Relaxed structures from a DFT study of P at the coincidence interface of Cu(111) with N-terminated wurtzite AlN(000-1)

They can include metastable forms and reference structures, such as a clean host or a free molecule. Learned potentials proposed many of the starting structures, and made any amorphous part.

A slab (Al36Cu87N36P, net moment 5.9 μB), relaxed in r2SCAN with the first 31 atoms held:
160
Lattice="8.849 2.1896 0 -6.3207 6.5687 0 0 0 35.87" pbc="T T F"
N 1.267 1.196 14.029
N 4.219 1.945 14.029
N 7.164 2.667 14.021
N -0.851 3.387 14.015
N 2.095 4.127 14.029
N 5.051 4.865 14.015
N -2.94 5.584 14.015
N -0.003 6.316 14.021
N 2.949 7.043 14.021
Al 0.829 2.896 14.648
Al 3.787 3.656 14.648
Al -3.355 7.284 14.648
Al -4.211 4.38 14.658
Al 6.729 4.367 14.658
Al -1.257 5.089 14.658
Al 1.676 5.836 14.672
Al -0.412 8.021 14.672
Al 2.525 8.737 14.672
Cu -0.004 0.984 17.049
Cu 6.314 3.134 16.995
Cu -1.249 3.168 16.955
Cu -2.552 5.348 16.955
Cu 0.017 5.346 16.995
Cu 2.546 5.334 17.049
Cu 5.061 5.319 16.955
Cu -5.071 5.355 16.995
Cu -1.282 7.519 17.049
Cu 1.263 7.531 16.978
Cu 2.513 0.97 17.111
Cu 3.792 3.136 17.111
Cu 1.276 3.161 17.111
N 0.842 2.909 6.502
N 4.634 6.559 6.502
N -0.423 8.018 6.501
N 3.791 3.639 6.729
N 6.741 4.369 6.729
N -1.265 5.098 6.729
N 1.684 5.828 6.728
N -3.372 7.288 6.729
N 2.527 8.748 6.728
Al 1.244 1.284 7.069
Al 4.29 1.914 7.068
Al 7.104 2.61 7.066
Al -0.766 3.373 7.067
Al 2.048 4.07 7.069
Al 5.036 4.933 7.067
Al -3.008 5.53 7.067
Al -0.02 6.393 7.066
Al 3.025 7.023 7.066
N 1.265 1.201 9.017
N 4.208 1.938 9.017
N 7.166 2.669 9.015
N -0.848 3.396 9.016
N 2.109 4.129 9.017
N 5.055 4.851 9.016
N -2.946 5.59 9.016
N 0.001 6.311 9.015
N 2.943 7.047 9.015
Al 0.842 2.908 9.585
Al 3.79 3.639 9.596
Al 6.74 4.368 9.592
Al -1.264 5.098 9.592
Al 1.685 5.829 9.594
Al 4.634 6.56 9.58
Al -3.372 7.289 9.596
Al -0.423 8.018 9.583
Al 2.527 8.748 9.594
N 0.842 2.907 11.512
N 3.789 3.64 11.519
N 6.738 4.367 11.512
N -1.262 5.097 11.511
N 1.685 5.829 11.515
N 4.634 6.562 11.505
N -3.37 7.29 11.519
N -0.423 8.017 11.508
N 2.526 8.749 11.515
Al 1.263 1.203 12.104
Al 4.216 1.938 12.104
Al 7.161 2.665 12.099
Al -0.847 3.392 12.094
Al 2.102 4.127 12.104
Al 5.054 4.86 12.094
Al -2.947 5.584 12.094
Al 0 6.315 12.099
Al 2.949 7.046 12.099
Cu -0.014 2.425 19.121
Cu 5.067 2.408 19.134
Cu 7.578 2.41 19.105
Cu -3.806 4.601 19.063
Cu -1.27 4.617 19.066
Cu 1.259 4.625 19.133
Cu 3.796 4.61 19.119
Cu 6.324 4.603 19.066
Cu -5.08 6.79 19.13
Cu -2.535 6.788 19.118
Cu 0.002 6.801 19.113
Cu 2.517 6.801 19.11
Cu 2.523 2.418 19.162
Cu -2.539 3.871 21.129
Cu -1.283 1.678 21.166
Cu 1.246 1.683 21.18
Cu 3.792 1.68 21.185
Cu 6.32 1.685 21.188
Cu -0.018 3.875 21.169
Cu 2.519 3.88 21.186
Cu 5.051 3.874 21.167
Cu -3.802 6.056 21.156
Cu -1.265 6.06 21.159
Cu 1.258 6.071 21.186
Cu 3.783 6.066 21.162
Cu 2.511 8.251 21.18
Cu -0.022 0.947 23.24
Cu 2.511 0.948 23.222
Cu -1.288 3.138 23.225
Cu 1.245 3.142 23.236
Cu 3.781 3.136 23.238
Cu -5.071 5.33 23.222
Cu -2.539 5.324 23.207
Cu -0.011 5.333 23.242
Cu 2.518 5.335 23.245
Cu 5.046 5.327 23.221
Cu -1.269 7.515 23.237
Cu 6.305 3.145 23.259
Cu 1.247 7.523 23.267
Cu -0.027 2.401 25.283
Cu 2.509 2.398 25.29
Cu 5.046 2.401 25.306
Cu 7.559 2.419 25.341
Cu -3.813 4.585 25.269
Cu -1.287 4.59 25.284
Cu 1.25 4.601 25.302
Cu 3.784 4.586 25.29
Cu 6.3 4.606 25.335
Cu -5.077 6.778 25.288
Cu -2.54 6.779 25.265
Cu -0.023 6.789 25.342
Cu 2.511 6.789 25.304
Cu 1.246 1.657 27.325
Cu 3.796 1.66 27.322
Cu 0.01 3.857 27.317
Cu 2.527 3.861 27.338
Cu -3.81 6.039 27.3
Cu 3.767 6.024 27.338
Cu -1.312 1.72 27.426
Cu 6.296 1.709 27.445
Cu -2.598 3.868 27.394
Cu 5.048 3.865 27.39
Cu -1.271 5.998 27.361
Cu 1.22 6.046 27.389
Cu 2.504 8.25 27.357
Cu 3.736 3.045 29.321
Cu 1.276 3.09 29.337
Cu -1.206 3.439 29.345
Cu 2.523 5.289 29.328
P -2.629 5.361 29.331
Cu -1.311 7.363 29.344
Cu 1.317 7.506 29.349
Cu 2.514 0.891 29.404
Cu -0.013 0.987 29.353
Cu -5.025 5.289 29.362

A slab (Al36Cu87N36P, net moment 5.9 μB), relaxed in r2SCAN with the first 31 atoms held:
160
Lattice="8.849 2.1896 0 -6.3207 6.5687 0 0 0 35.87" pbc="T T F"
N 1.267 1.196 14.029
N 4.219 1.945 14.029
N 7.164 2.667 14.021
N -0.851 3.387 14.015
N 2.095 4.127 14.029
N 5.051 4.865 14.015
N -2.94 5.584 14.015
N -0.003 6.316 14.021
N 2.949 7.043 14.021
Al 0.829 2.896 14.648
Al 3.787 3.656 14.648
Al -3.355 7.284 14.648
Al -4.211 4.38 14.658
Al 6.729 4.367 14.658
Al -1.257 5.089 14.658
Al 1.676 5.836 14.672
Al -0.412 8.021 14.672
Al 2.525 8.737 14.672
Cu -0.004 0.984 17.049
Cu 6.314 3.134 16.995
Cu -1.249 3.168 16.955
Cu -2.552 5.348 16.955
Cu 0.017 5.346 16.995
Cu 2.546 5.334 17.049
Cu 5.061 5.319 16.955
Cu -5.071 5.355 16.995
Cu -1.282 7.519 17.049
Cu 1.263 7.531 16.978
Cu 2.513 0.97 17.111
Cu 3.792 3.136 17.111
Cu 1.276 3.161 17.111
N 0.842 2.909 6.502
N 4.634 6.559 6.502
N -0.423 8.018 6.501
N 3.791 3.639 6.729
N 6.741 4.369 6.729
N -1.265 5.098 6.729
N 1.684 5.828 6.728
N -3.372 7.289 6.729
N 2.527 8.748 6.728
Al 1.244 1.284 7.069
Al 4.29 1.914 7.068
Al 7.104 2.61 7.066
Al -0.767 3.373 7.067
Al 2.047 4.07 7.069
Al 5.035 4.933 7.067
Al -3.008 5.53 7.067
Al -0.02 6.393 7.066
Al 3.025 7.023 7.066
N 1.265 1.201 9.017
N 4.208 1.938 9.017
N 7.166 2.669 9.015
N -0.848 3.396 9.016
N 2.109 4.129 9.017
N 5.055 4.851 9.016
N -2.947 5.59 9.016
N 0.001 6.311 9.015
N 2.943 7.047 9.015
Al 0.842 2.908 9.585
Al 3.79 3.639 9.596
Al 6.74 4.368 9.592
Al -1.264 5.098 9.592
Al 1.685 5.829 9.594
Al 4.634 6.56 9.58
Al -3.372 7.289 9.596
Al -0.423 8.018 9.583
Al 2.527 8.748 9.594
N 0.842 2.907 11.512
N 3.789 3.64 11.519
N 6.737 4.367 11.511
N -1.263 5.097 11.511
N 1.685 5.829 11.515
N 4.634 6.562 11.505
N -3.37 7.29 11.519
N -0.423 8.017 11.508
N 2.526 8.749 11.515
Al 1.263 1.203 12.104
Al 4.216 1.938 12.104
Al 7.161 2.665 12.099
Al -0.847 3.392 12.094
Al 2.102 4.127 12.104
Al 5.054 4.86 12.094
Al -2.947 5.584 12.094
Al -0.001 6.315 12.099
Al 2.949 7.046 12.099
Cu -0.012 2.424 19.117
Cu 5.066 2.408 19.135
Cu 7.58 2.411 19.11
Cu -3.806 4.601 19.066
Cu -1.27 4.616 19.065
Cu 1.26 4.625 19.133
Cu 3.796 4.611 19.118
Cu 6.325 4.602 19.065
Cu -5.077 6.788 19.13
Cu -2.534 6.787 19.117
Cu 0.003 6.799 19.11
Cu 2.517 6.801 19.111
Cu 2.522 2.417 19.161
Cu -2.537 3.869 21.133
Cu -1.277 1.686 21.166
Cu 1.246 1.681 21.184
Cu 3.79 1.68 21.182
Cu 6.321 1.681 21.18
Cu -0.016 3.874 21.165
Cu 2.519 3.881 21.181
Cu 5.055 3.88 21.166
Cu -3.8 6.054 21.16
Cu -1.268 6.056 21.159
Cu 1.256 6.067 21.186
Cu 3.785 6.066 21.165
Cu 2.518 8.252 21.18
Cu -0.019 0.947 23.248
Cu 2.512 0.946 23.226
Cu -1.282 3.144 23.238
Cu 1.248 3.142 23.234
Cu 3.783 3.142 23.227
Cu 6.311 3.142 23.235
Cu -5.064 5.329 23.235
Cu -2.539 5.32 23.217
Cu -0.014 5.329 23.24
Cu 2.516 5.33 23.244
Cu 5.047 5.329 23.231
Cu -1.271 7.513 23.229
Cu 1.256 7.522 23.254
Cu -0.022 2.408 25.29
Cu 2.511 2.4 25.287
Cu 5.045 2.408 25.28
Cu 7.557 2.406 25.33
Cu -3.802 4.584 25.3
Cu -1.286 4.606 25.315
Cu 1.244 4.594 25.304
Cu 3.781 4.589 25.295
Cu 6.306 4.598 25.309
Cu -5.078 6.775 25.299
Cu -2.546 6.769 25.271
Cu -0.01 6.791 25.309
Cu 2.525 6.78 25.302
Cu 3.783 1.649 27.293
Cu 1.242 1.658 27.327
Cu 2.527 3.852 27.344
Cu -3.825 6.024 27.335
Cu -1.303 1.676 27.377
Cu 6.27 1.719 27.415
Cu -2.553 3.86 27.402
Cu -0.013 3.882 27.353
Cu 5.048 3.889 27.369
Cu 1.267 6.035 27.352
Cu 3.809 6.026 27.375
Cu -1.23 6.061 27.373
Cu 2.467 8.223 27.369
Cu 3.769 3.01 29.33
Cu 1.277 3.094 29.347
Cu -1.205 3.169 29.311
Cu 2.549 5.267 29.326
Cu -2.486 5.395 29.334
P -1.357 7.521 29.326
Cu 0.004 0.935 29.352
Cu 2.501 0.886 29.404
Cu 1.121 7.445 29.375
Cu 3.701 7.501 29.352

A slab (Al36Cu88N36P, net moment 2.8 μB), relaxed in r2SCAN with the first 31 atoms held:
161
Lattice="8.849 2.1896 0 -6.3207 6.5687 0 0 0 35.87" pbc="T T F"
N 1.267 1.196 14.029
N 4.219 1.945 14.029
N 7.164 2.667 14.021
N -0.851 3.387 14.015
N 2.095 4.127 14.029
N 5.051 4.865 14.015
N -2.94 5.584 14.015
N -0.003 6.316 14.021
N 2.949 7.043 14.021
Al 0.829 2.896 14.648
Al 3.787 3.656 14.648
Al -3.355 7.284 14.648
Al -4.211 4.38 14.658
Al 6.729 4.367 14.658
Al -1.257 5.089 14.658
Al 1.676 5.836 14.672
Al -0.412 8.021 14.672
Al 2.525 8.737 14.672
Cu -0.004 0.984 17.049
Cu 6.314 3.134 16.995
Cu -1.249 3.168 16.955
Cu -2.552 5.348 16.955
Cu 0.017 5.346 16.995
Cu 2.546 5.334 17.049
Cu 5.061 5.319 16.955
Cu -5.071 5.355 16.995
Cu -1.282 7.519 17.049
Cu 1.263 7.531 16.978
Cu 2.513 0.97 17.111
Cu 3.792 3.136 17.111
Cu 1.276 3.161 17.111
P 0.016 6.309 5.422
N 0.84 2.919 6.531
N -1.089 5.275 6.493
N 1.442 5.899 6.477
N -0.367 7.775 6.493
N 2.521 8.741 6.531
N 3.793 3.633 6.57
N 4.639 6.562 6.569
N 6.742 4.369 6.692
N -3.368 7.287 6.677
Al 2.09 4.124 6.936
Al 2.936 7.055 6.935
Al 1.199 1.225 6.99
Al 4.259 1.956 6.997
Al 7.185 2.586 6.99
Al -0.782 3.451 6.991
Al 4.995 4.873 7.032
Al -2.922 5.545 6.996
Al 0.008 6.314 7.616
N 1.272 1.203 8.979
N 4.244 1.915 8.967
N 7.133 2.645 8.961
N -0.857 3.427 8.962
N 2.092 4.163 8.957
N 5.064 4.853 8.995
N -2.912 5.588 8.966
N 2.916 7.02 8.955
N 0.001 6.315 9.359
Al 0.847 2.918 9.519
Al 3.78 3.636 9.509
Al 6.744 4.367 9.545
Al 4.626 6.567 9.504
Al 2.525 8.737 9.517
Al -3.366 7.287 9.554
Al 5.882 1.512 9.706
Al -1.311 5.054 9.703
Al 1.755 5.808 9.699
N 0.839 2.912 11.482
N 3.785 3.635 11.476
N 6.745 4.365 11.484
N 4.634 6.569 11.469
N -3.365 7.288 11.496
N 2.522 8.746 11.478
N 5.892 1.474 11.579
N -1.281 5.078 11.576
N 1.711 5.822 11.579
Al 1.26 1.204 12.069
Al 4.198 1.948 12.113
Al 7.175 2.679 12.109
Al -0.842 3.373 12.104
Al 2.11 4.108 12.107
Al 5.051 4.86 12.057
Al -2.967 5.585 12.104
Al 0.002 6.314 12.098
Al 2.965 7.058 12.102
Cu -0.009 2.426 19.12
Cu 5.068 2.409 19.133
Cu 7.581 2.412 19.109
Cu -3.803 4.605 19.062
Cu -1.267 4.619 19.063
Cu 1.264 4.627 19.133
Cu 3.799 4.612 19.12
Cu 6.326 4.605 19.062
Cu -5.075 6.793 19.132
Cu -2.533 6.79 19.12
Cu 0.005 6.802 19.109
Cu 2.52 6.804 19.11
Cu 2.526 2.42 19.164
Cu -2.535 3.874 21.124
Cu -1.278 1.681 21.159
Cu 1.251 1.683 21.188
Cu 3.792 1.68 21.189
Cu 6.319 1.68 21.183
Cu -0.012 3.879 21.163
Cu 2.523 3.883 21.189
Cu 5.056 3.877 21.165
Cu -3.8 6.058 21.164
Cu -1.264 6.059 21.16
Cu 1.259 6.071 21.183
Cu 3.787 6.073 21.16
Cu 2.516 8.252 21.182
Cu -0.017 0.952 23.241
Cu 2.514 0.951 23.239
Cu -1.278 3.144 23.21
Cu 3.789 3.142 23.238
Cu 6.312 3.139 23.24
Cu 1.255 3.151 23.239
Cu -5.071 5.336 23.242
Cu -2.535 5.33 23.211
Cu -0.005 5.337 23.241
Cu 2.522 5.343 23.242
Cu 5.049 5.338 23.21
Cu -1.267 7.517 23.242
Cu 1.255 7.523 23.258
Cu -0.013 2.412 25.276
Cu 2.517 2.41 25.297
Cu 5.054 2.402 25.312
Cu 7.575 2.397 25.326
Cu -3.801 4.602 25.273
Cu -1.274 4.594 25.272
Cu 1.254 4.612 25.313
Cu 3.784 4.6 25.277
Cu 6.305 4.6 25.27
Cu -5.079 6.784 25.314
Cu -2.542 6.785 25.28
Cu -0.004 6.796 25.33
Cu 2.505 6.793 25.328
Cu -1.298 1.677 27.308
Cu 1.234 1.681 27.337
Cu 3.786 1.656 27.339
Cu -2.539 3.864 27.328
Cu -0.015 3.854 27.345
Cu 2.532 3.881 27.338
Cu 5.038 3.876 27.345
Cu -1.266 6.033 27.315
Cu 3.793 6.075 27.31
Cu -3.792 6.055 27.353
Cu 6.302 1.708 27.454
Cu 1.227 6.034 27.458
Cu 2.547 8.235 27.457
Cu 2.439 0.94 29.335
Cu -0.145 1.123 29.326
Cu 3.834 3.08 29.335
Cu 1.279 3.217 29.335
Cu -3.826 4.574 29.307
Cu -1.266 4.61 29.308
Cu 6.33 4.567 29.307
Cu 2.73 5.36 29.327
Cu -1.356 7.317 29.327
Cu 1.25 7.521 29.38

A slab (Al36Cu87N36P, net moment 5.9 μB), relaxed in r2SCAN with the first 31 atoms held:
160
Lattice="8.849 2.1896 0 -6.3207 6.5687 0 0 0 35.87" pbc="T T F"
N 1.267 1.196 14.029
N 4.219 1.945 14.029
N 7.164 2.667 14.021
N -0.851 3.387 14.015
N 2.095 4.127 14.029
N 5.051 4.865 14.015
N -2.94 5.584 14.015
N -0.003 6.316 14.021
N 2.949 7.043 14.021
Al 0.829 2.896 14.648
Al 3.787 3.656 14.648
Al -3.355 7.284 14.648
Al -4.211 4.38 14.658
Al 6.729 4.367 14.658
Al -1.257 5.089 14.658
Al 1.676 5.836 14.672
Al -0.412 8.021 14.672
Al 2.525 8.737 14.672
Cu -0.004 0.984 17.049
Cu 6.314 3.134 16.995
Cu -1.249 3.168 16.955
Cu -2.552 5.348 16.955
Cu 0.017 5.346 16.995
Cu 2.546 5.334 17.049
Cu 5.061 5.319 16.955
Cu -5.071 5.355 16.995
Cu -1.282 7.519 17.049
Cu 1.263 7.531 16.978
Cu 2.513 0.97 17.111
Cu 3.792 3.136 17.111
Cu 1.276 3.161 17.111
N 0.842 2.909 6.502
N 4.634 6.559 6.502
N -0.423 8.018 6.501
N 3.791 3.639 6.729
N 6.741 4.369 6.729
N -1.265 5.098 6.729
N 1.684 5.828 6.728
N -3.372 7.289 6.729
N 2.527 8.749 6.728
Al 1.244 1.284 7.069
Al 4.29 1.914 7.068
Al 7.104 2.61 7.066
Al -0.767 3.373 7.067
Al 2.048 4.07 7.069
Al 5.036 4.933 7.067
Al -3.008 5.53 7.067
Al -0.02 6.393 7.066
Al 3.025 7.023 7.066
N 1.265 1.201 9.017
N 4.208 1.938 9.017
N 7.166 2.669 9.015
N -0.848 3.396 9.016
N 2.109 4.129 9.017
N 5.055 4.851 9.016
N -2.946 5.59 9.016
N 0.001 6.311 9.015
N 2.943 7.047 9.015
Al 0.842 2.908 9.585
Al 3.79 3.639 9.596
Al 6.74 4.368 9.592
Al -1.264 5.098 9.592
Al 1.685 5.829 9.594
Al 4.634 6.56 9.58
Al -3.372 7.289 9.596
Al -0.423 8.018 9.583
Al 2.527 8.748 9.594
N 0.842 2.907 11.512
N 3.789 3.64 11.519
N 6.738 4.367 11.512
N -1.262 5.097 11.512
N 1.685 5.829 11.515
N 4.634 6.562 11.505
N -3.37 7.29 11.519
N -0.423 8.017 11.508
N 2.526 8.749 11.515
Al 1.263 1.203 12.104
Al 4.216 1.938 12.104
Al 7.161 2.665 12.099
Al -0.846 3.392 12.094
Al 2.102 4.127 12.104
Al 5.054 4.86 12.094
Al -2.947 5.584 12.094
Al 0 6.315 12.099
Al 2.949 7.046 12.1
Cu -0.011 2.424 19.122
Cu 5.068 2.405 19.13
Cu 7.58 2.411 19.107
Cu -3.804 4.598 19.063
Cu -1.271 4.613 19.067
Cu 1.259 4.624 19.134
Cu 3.797 4.608 19.117
Cu 6.325 4.603 19.065
Cu -5.074 6.786 19.133
Cu -2.533 6.784 19.116
Cu 0.001 6.797 19.111
Cu 2.517 6.8 19.11
Cu 2.525 2.416 19.159
Cu -2.536 3.869 21.142
Cu -1.279 1.682 21.167
Cu 1.25 1.677 21.18
Cu 3.794 1.672 21.174
Cu 6.321 1.678 21.18
Cu -0.016 3.877 21.17
Cu 2.518 3.878 21.182
Cu 5.056 3.874 21.158
Cu -3.795 6.044 21.163
Cu -1.267 6.052 21.165
Cu 1.255 6.068 21.187
Cu 3.786 6.065 21.16
Cu 2.516 8.248 21.179
Cu 2.52 0.933 23.214
Cu -0.015 0.951 23.242
Cu -1.278 3.14 23.242
Cu 1.246 3.139 23.233
Cu 3.786 3.13 23.213
Cu 6.309 3.14 23.236
Cu -5.066 5.321 23.233
Cu -2.531 5.311 23.241
Cu 2.515 5.328 23.239
Cu 5.044 5.321 23.223
Cu -1.272 7.51 23.231
Cu -0.013 5.326 23.254
Cu 1.255 7.519 23.255
Cu 2.52 2.386 25.25
Cu -0.02 2.415 25.319
Cu 5.045 2.401 25.287
Cu 7.568 2.412 25.309
Cu -3.804 4.572 25.287
Cu 1.237 4.588 25.318
Cu 3.775 4.573 25.281
Cu 6.309 4.589 25.3
Cu -5.069 6.775 25.286
Cu -2.538 6.763 25.281
Cu -0.018 6.79 25.312
Cu 2.511 6.777 25.303
Cu -1.253 4.575 25.36
Cu 3.805 1.643 27.307
Cu 1.264 1.675 27.3
Cu 2.505 3.837 27.299
Cu -3.812 6.022 27.317
Cu 3.749 6.021 27.323
Cu 2.507 8.26 27.341
Cu -1.299 1.678 27.398
Cu 6.306 1.701 27.385
Cu -2.512 3.827 27.377
Cu 5.072 3.85 27.359
Cu -1.256 6.012 27.378
Cu 1.211 6.058 27.367
Cu -0.006 3.843 27.61
Cu 0.102 0.986 29.339
Cu 3.792 3.099 29.327
Cu -2.616 5.326 29.319
Cu 4.95 5.337 29.308
Cu -1.258 7.473 29.321
Cu 1.282 7.562 29.322
Cu 2.565 0.916 29.39
P 1.458 2.995 29.357
Cu 2.423 5.241 29.362
Cu 3.735 7.476 29.373
